Heusler Co2NbSn by r2SCAN -> 5p orbital population per Sn atom (occupied states) 3.1, tin 5p band centre (filled states only, Fermi level at zero) -4.81 eV
CoFe(PO4)2 [P1] by r2SCAN+U -> 3d orbital population per Co atom (occupied states) 6.8, cobalt 3d band centre (filled states only, valence band top at zero) -4.85 eV, 3d orbital population per Fe atom (occupied states) 5.6, iron 3d band centre (filled states only, valence band top at zero) -5.53 eV, 3p orbital population per P atom (occupied states) 1.0, phosphorus 3p band centre (filled states only, valence band top at zero) -5.15 eV
trigonal Sr3VSi2O8 [P-3m1] by r2SCAN+U -> 3d orbital population per V atom (occupied states) 3.5, vanadium 3d band centre (filled states only, valence band top at zero) -1.20 eV, 3p orbital population per Si atom (occupied states) 0.9, silicon 3p band centre (filled states only, valence band top at zero) -6.42 eV, 2p orbital population per O atom (occupied states) 5.2, oxygen 2p band centre (filled states only, valence band top at zero) -4.96 eV
orthorhombic Fr4AuI3 [Cmmm] by r2SCAN+rVV10 -> 5d orbital population per Au atom (occupied states) 10, gold 5d band centre (filled states only, valence band top at zero) -1.06 eV, 5p orbital population per I atom (occupied states) 5.7, iodine 5p band centre (filled states only, valence band top at zero) -0.90 eV
tetragonal Sn4BiSb5 [I4/mmm] by r2SCAN+rVV10 -> 5s orbital population per Sn atom (occupied states) 1.6, tin 5s band centre (filled states only, Fermi level at zero) -6.89 eV, 5p orbital population per Sn atom (occupied states) 2.3, tin 5p band centre (filled states only, Fermi level at zero) -3.45 eV, 6s orbital population per Bi atom (occupied states) 1.9, bismuth 6s band centre (filled states only, Fermi level at zero) -11.11 eV
Ag2Sc2PuS6 [C2/m] by r2SCAN -> 4d orbital population per Ag atom (occupied states) 9.8, silver 4d band centre (filled states only, valence band top at zero) -3.21 eV, 3d orbital population per Sc atom (occupied states) 1.6, 6d orbital population per Pu atom (occupied states) 2.5, 5f orbital population per Pu atom (occupied states) 5.1, plutonium 5f band centre (filled states only, valence band top at zero) -1.25 eV
tetragonal Ba3HfS5 [I4/mcm] by r2SCAN+rVV10 -> 5p orbital population per Ba atom (occupied states) 6.0, barium 5p band centre (filled states only, valence band top at zero) -12.53 eV, 5d orbital population per Hf atom (occupied states) 2.8, 3p orbital population per S atom (occupied states) 5.1, sulfur 3p band centre (filled states only, valence band top at zero) -2.15 eV
Sc2RuAl3 [P63/mmc] by r2SCAN -> 3d orbital population per Sc atom (occupied states) 1.8, scandium 3d band centre (filled states only, Fermi level at zero) -1.71 eV, 4d orbital population per Ru atom (occupied states) 7.6, ruthenium 4d band centre (filled states only, Fermi level at zero) -2.20 eV, 3p orbital population per Al atom (occupied states) 2.4, aluminum 3p band centre (filled states only, Fermi level at zero) -3.11 eV
La6P2NS3 [C2/m] by r2SCAN+rVV10 -> 5d orbital population per La atom (occupied states) 1.8, lanthanum 5d band centre (filled states only, Fermi level at zero) -2.88 eV, 4f orbital population per La atom (occupied states) 0.2, lanthanum 4f band centre (filled states only, Fermi level at zero) -2.47 eV, 3p orbital population per P atom (occupied states) 3.7, phosphorus 3p band centre (filled states only, Fermi level at zero) -2.51 eV
tetragonal Ga2Te5 [I4/m] by r2SCAN+rVV10 -> 4s orbital population per Ga atom (occupied states) 1.2, gallium 4s band centre (filled states only, valence band top at zero) -6.62 eV, 4p orbital population per Ga atom (occupied states) 1.9, 5s orbital population per Te atom (occupied states) 1.8, tellurium 5s band centre (filled states only, valence band top at zero) -10.69 eV, 5p orbital population per Te atom (occupied states) 4.1
PrPd2Si [Pnma] by r2SCAN -> 5d orbital population per Pr atom (occupied states) 2.1, praseodymium 5d band centre (filled states only, Fermi level at zero) -2.85 eV, 4d orbital population per Pd atom (occupied states) 9.3, palladium 4d band centre (filled states only, Fermi level at zero) -3.59 eV, 3p orbital population per Si atom (occupied states) 2.9, silicon 3p band centre (filled states only, Fermi level at zero) -3.33 eV
orthorhombic C12H8N2O4Zn [Fdd2] by r2SCAN+rVV10 -> 2p orbital population per C atom (occupied states) 2.6, carbon 2p band centre (filled states only, valence band top at zero) -5.08 eV, 2p orbital population per O atom (occupied states) 4.7, oxygen 2p band centre (filled states only, valence band top at zero) -2.79 eV
CaAgAl2 [R-3m] by r2SCAN -> 4d orbital population per Ag atom (occupied states) 9.8, silver 4d band centre (filled states only, Fermi level at zero) -5.65 eV, 3p orbital population per Al atom (occupied states) 2.7, aluminum 3p band centre (filled states only, Fermi level at zero) -2.90 eV
tetragonal Mg2Ir5InB2 [P4/mbm] by r2SCAN -> 5d orbital population per Ir atom (occupied states) 8.1, iridium 5d band centre (filled states only, Fermi level at zero) -3.01 eV, 5s orbital population per In atom (occupied states) 1.1, indium 5s band centre (filled states only, Fermi level at zero) -7.08 eV, 5p orbital population per In atom (occupied states) 2.5, indium 5p band centre (filled states only, Fermi level at zero) -4.09 eV
cubic YMgPd4 [F-43m] by r2SCAN -> 4d orbital population per Y atom (occupied states) 2.1, yttrium 4d band centre (filled states only, Fermi level at zero) -2.43 eV, 4d orbital population per Pd atom (occupied states) 9.4, palladium 4d band centre (filled states only, Fermi level at zero) -2.95 eV
K2Mg3Br8 [C2/m] by r2SCAN+rVV10 -> 3p orbital population per K atom (occupied states) 6.0, potassium 3p band centre (filled states only, valence band top at zero) -11.84 eV, 4p orbital population per Br atom (occupied states) 5.7, bromine 4p band centre (filled states only, valence band top at zero) -1.31 eV
orthorhombic Y2CoRhZn [Imm2] by r2SCAN -> 3d orbital population per Zn atom (occupied states) 9.9, zinc 3d band centre (filled states only, Fermi level at zero) -7.19 eV
monoclinic C7H15NO4 [P2_1] by r2SCAN+rVV10 -> 2p orbital population per N atom (occupied states) 2.8, nitrogen 2p band centre (filled states only, valence band top at zero) -5.97 eV
cubic Cs4Ag3NpBr12 [Im-3m] by r2SCAN+U -> 5p orbital population per Cs atom (occupied states) 6.0, cesium 5p band centre (filled states only, Fermi level at zero) -7.71 eV, 4d orbital population per Ag atom (occupied states) 9.8, silver 4d band centre (filled states only, Fermi level at zero) -2.95 eV, 6d orbital population per Np atom (occupied states) 2.3, 5f orbital population per Np atom (occupied states) 3.9
trigonal CrCmTeO6 [P-31c] by r2SCAN+U -> 3d orbital population per Cr atom (occupied states) 4.1, chromium 3d band centre (filled states only, valence band top at zero) -1.89 eV, Cm 6d electron count per atom (filled states) 1.0, occupied Cm 6d band center relative to the VBM -3.80 eV, Cm 5f electron count per atom (filled states) 7.1, occupied Cm 5f band center relative to the VBM -1.07 eV
orthorhombic La3Si4 [Immm] by r2SCAN -> 5d orbital population per La atom (occupied states) 2.3, lanthanum 5d band centre (filled states only, Fermi level at zero) -2.12 eV, 4f orbital population per La atom (occupied states) 0.2, lanthanum 4f band centre (filled states only, Fermi level at zero) -1.63 eV, 3p orbital population per Si atom (occupied states) 2.8, silicon 3p band centre (filled states only, Fermi level at zero) -3.34 eV
tetragonal Co2Ni9Ga [P4/mmm] by r2SCAN -> 3d orbital population per Co atom (occupied states) 7.7, cobalt 3d band centre (filled states only, Fermi level at zero) -3.06 eV, 3d orbital population per Ni atom (occupied states) 8.8, nickel 3d band centre (filled states only, Fermi level at zero) -2.36 eV, 4s orbital population per Ga atom (occupied states) 1.3, gallium 4s band centre (filled states only, Fermi level at zero) -7.71 eV
orthorhombic RbAgPdF5 [Imma] by r2SCAN -> 4p orbital population per Rb atom (occupied states) 6.0, rubidium 4p band centre (filled states only, Fermi level at zero) -8.95 eV, 4d orbital population per Ag atom (occupied states) 9.5, silver 4d band centre (filled states only, Fermi level at zero) -2.37 eV, 4d orbital population per Pd atom (occupied states) 8.2, palladium 4d band centre (filled states only, Fermi level at zero) -2.17 eV
PuI2Cl [Immm] by r2SCAN+rVV10 -> 6d orbital population per Pu atom (occupied states) 1.9, 5f orbital population per Pu atom (occupied states) 5.3, plutonium 5f band centre (filled states only, valence band top at zero) -0.64 eV, 5p orbital population per I atom (occupied states) 5.2, iodine 5p band centre (filled states only, valence band top at zero) -2.08 eV, 3p orbital population per Cl atom (occupied states) 5.3